Calculated properties

At the r²SCAN molecular dynamics level, the recoil ejection of HF from the surface of clean Ge(100)-p(2×2) buckled-dimer surface after addition of 6.3 HF per nm² (one trajectory at 0 K in a 1.28 nm² cell, HF (no covalent bonds to the surface, F highest) recoiling as a whole along the outward normal with 1.415 eV) (remark: may be off, as the trajectory didn't conserve energy well) shows a Δz(HF, t = 14.8 fs) of 0.530 Å, a Δz(HF, t = 29.8 fs) of 1.01 Å, a Δz(HF, t = 47.8 fs) of 1.54 Å, a Δz(HF, t = 65.8 fs) of 2.01 Å, a Δz(HF, t = 86.8 fs) of 2.50 Å and a Δz(HF, t = 110.8 fs) of 3.02 Å.
According to HSE06-D3(BJ)//r²SCAN+rVV10, the reaction La* + 3 F* + 3 Hdmae(g) → La vacancy + La(dmae)3(g) + 3 HF(g) (dmae = 2-dimethylaminoethoxide) at a top La atom (originally bonded to 9 F) on LaF3 surface with (0001) orientation (simulation cell with a 1.33 nm² cross-section parallel to the surface) (remark: r2SCAN+rVV10 missed its lab check on which materials etch) has an overall ΔE per removed atom of 6.38 eV.
At the r²SCAN+rVV10 + harmonic transition-state theory on rescaled r²SCAN geometries and vibrations level, Cl_i migration in cobalt monosilicide (CoSi) (P2_13) (in 1 bar HCl + 1 bar H2, dilute limit assumed, compound phases excluded) (remark: not checked against measurements; the small cell strains the interstitial, raising its energy; the small cell strains the saddle, raising its energy; one saddle of the network is mostly a move of host atoms, with an assumed prefactor; an unconverged hop may be higher; a lower path may have been missed) shows a log₁₀ of the permeability Φ (atoms m⁻¹ s⁻¹) at 100 °C of -125.2, a log₁₀ of the permeability Φ (atoms m⁻¹ s⁻¹) at 400 °C of -62.2 and a log₁₀ of the permeability Φ (atoms m⁻¹ s⁻¹) at 800 °C of -33.0.
According to DD-PBE0 on HSE06 geometries, C on O's site next to Mg on Zr's site in monoclinic ZrO2 (P21/c) (charge +1, spin 1/2, on the O site with 3 Zr at a mean 2.09 Å, about C1 symmetry, nucleus: O with 4 Zr at 2.14 to 2.33 Å, 2.62 Å from the atom with the most spin) (remark: this charge is never the stable one) has an isotropic hyperfine parameter a for ¹⁷O of -8.91 MHz, a ¹⁷O anisotropic HFCC A_aniso (A∥ = A_iso + 2A_aniso) of -1.94 MHz, an oxygen-17 quadrupole coupling constant (QCC) of -0.95 MHz and a Voronoi spin population of the atom of 0.017 electrons.
According to r2SCAN, a Zn atom (with a share of the trapped electrons; neighbours O at 2.00, 2.18 and 2.30 Å; nearest metal Zn at 2.44 Å; 2.8 Å from the defect) at an O vacancy holding one H (charge -1; as H on metal; the missing O was bonded to 1 Ga and 3 Zn; nearest metals Ga at 1.8 Å, Zn at 2.1 Å, Zn at 2.2 Å, Zn at 2.8 Å and Zn at 3.2 Å) in non-crystalline Ga-Zn oxide of metal composition Ga:Zn = 1:2 (remark: such values missed their lab check; a learned potential made the glass; metals trap two of the electrons, and in HSE06 such forms are almost never as stable as charge +1) has a ⁶⁷Zn quadrupole coupling constant (C_Q) of -28.5 MHz and an electric field gradient asymmetry parameter of 0.59.
According to r²SCAN on PBEsol geometries, randomly placed W atoms on Rh sites in rhodium (Rh) (Fm-3m) (N_defects/N_sites = 2.9/100) has an estimated relative weight of Rh states in the Fermi-level PDOS of 99 % and an estimated relative weight of W states in the Fermi-level PDOS of 1 %.
At the harmonic transition-state theory on r²SCAN+rVV10//rev-vdW-DF2 level, Si2Cl6* → SiCl2SiCl3* + Cl* on F-precovered, Si-terminated NbSi2(10-12) (13.7 F/nm²) (1.53 nm² of surface per periodic cell) (remark: the same calculation in rev-vdW-DF2 missed its lab check on clean surfaces' barriers; the surface itself rearranges; may include a further rebuilding of the surface; may be too fast, as any rise to the separated fragments isn't counted) shows a decadic logarithm of the forward rate coefficient in s⁻¹ at 200 °C of -12.0, a decadic logarithm of the forward rate coefficient in s⁻¹ at 300 °C of -7.8, a decadic logarithm of the forward rate coefficient in s⁻¹ at 400 °C of -4.9 and a log10(reaction probability per collision from the gas) at 300 °C, site blocking by the layer ignored of -20.1.
At the DD-PBE0 on HSE06 geometries level, Zr on Hf's site next to a vacancy of O in monoclinic HfO2 (P21/c) (charge -1, spin 1/2, on the O site with 4 Hf at a mean 2.20 Å, about C1 symmetry, nucleus: Hf with 7 O at 2.04 to 2.25 Å, 5.74 Å from the atom with the most spin) (remark: hardly checked against measurements for such a metal; the orbital term is left out, and may be large; the isotropic part lacks core polarization) shows a Hf-177 isotropic HFCC of 16.6 MHz and a dipolar ¹⁷⁷Hf hyperfine coupling constant T (A∥ = a_iso + 2T) of -0.37 MHz.
According to PBEsol, randomly placed Mo atoms on Ta sites in ditantalum nitride (Ta2N) (P-3m1) (Ta-site fraction 18%, overall site fraction 12.1/100) has a volume dilatation referred to a perfect lattice of as many sites (uncertain by no less than 0.5 percentage points) of -1.5 %.
At the rev-vdW-DF2 level, the band of the bend of OH bonded to Si (one mode per cell) at the reacting site after the step O-H* + Hf(NEtMe)4 → O-Hf(NEtMe)3* + HNEtMe on (OH + H)/Si(100)-(2×1) with one pair on every dimer and all pairs oriented alike along the row (cell covering 1.2 square nanometres) (remark: not checked against measurements; the product may have lower forms) shows a per-cell infrared absorption intensity for light polarized normal to the surface of 15 km/mol.
According to LAK on r²SCAN geometries, a Ga atom (bonded to 4 O; 3.39 Å from the defect) at interstitial H (charge -1; as H on metal; nearest metals Zn at 1.6 Å, Zn at 1.8 Å, Ga at 2.8 Å, Zn at 2.9 Å and Zn at 2.9 Å) in non-crystalline Ga-Zn oxide of metal composition Ga:Zn = 1:1 (remark: such values missed their lab check; a learned potential made the glass; usually not the lowest form at this charge) has a C_Q(⁷¹Ga) of 11.9 MHz.
At the DD-PBE0 on HSE06 geometries level, Hg_Sn in rutile tin dioxide (P4_2/mnm) (charge +1, spin 1/2, about C2h symmetry, nucleus: Sn with 6 O at 2.05 to 2.11 Å, 3.65 Å from the atom with the most spin, mean of 4 alike) shows a Voronoi spin population of the atom of 0.000 electrons.
According to ωB97M-V with measured sublimation enthalpies, the reaction Ru(C6H6)(chd)(g) + 17/2 CH3OH(g) → Ru(s) + 17/2 CO(g) + 12 CH4(g) (chd: 1,3-cyclohexadiene) (remark: this method missed its lab check) has a 298 K reaction enthalpy of -4.23 eV.
According to HSE06 (relaxed in HSE06), substitutional F at the O site in a-InGaZnO with In:Ga:Zn = 1:3:6 (oxygen position formerly bound to one gallium (1.84 Å) and three zinc atoms (1.99, 2.01, 2.07 Å)) (remark: a learned potential made the glass; not checked against measurements; one site in one model) has a Fermi level, counted upwards from the conduction band minimum, at which the ion takes two electrons and parts into a neutral O vacancy and a distant ion (charge +1) of 0.44 eV.
At the r²SCAN+rVV10 level, cation-deficient wurtzite ZnO with 2.08% of cation sites vacant to compensate Sn on 2.08% of cation sites (zero stress, one Zn46SnO48 special quasirandom structure (SQS)) (remark: this method missed its lab check) shows a high-frequency relative permittivity ε∞ perpendicular to c of 4.43 and an ε∞ parallel to c of 4.47.
According to r²SCAN+rVV10 on rev-vdW-DF2 geometries, an ordered monolayer of the amine C10H6F17N (R-NH2 → RNH2*, R = 1H,1H,2H,2H-perfluorodecyl) on bare tetragonal SrTiO3(001), TiO2-ended (areal density 3.3 nm⁻², 1-molecule supercell) (remark: this kind of calculation missed its lab check; such changes were mostly too negative) has a change in work function after coating, taken as the vacuum-level step with band bending neglected of -0.45 eV.